Within rev-vdW-DF2, the reaction Ru(acac)2(CO)2* → Ru(acac)2(CO)* + CO* on Ru(0001) precovered with 12.6 Si per nm² (1.59 nm² cell, acac: acetylacetonate) (remark: this method missed its lab check on clean surfaces' barriers; the layer has a lower arrangement that the search missed; the search may have missed a lower arrangement of the layer; DFT didn't follow the whole path; it binds differently on the clean surface) is found to have a ΔEa,app (covered − clean), with gas-phase reference states of 2.70 eV.
Within rev-vdW-DF2, the Langmuir–Hinshelwood step MoO₂Cl₂* + B* → MoO₂Cl* + BCl* on the (110) surface of Mo precovered with 23.2 B per nm² (1.12 nm² cell) (remark: this method missed its lab check on clean surfaces' barriers; the barrier may be far too high, as the path may not begin at the reactant's lowest pose; it binds differently on the clean surface) is found to have a ΔEa,app (covered − clean), with gas-phase reference states of 3.66 eV.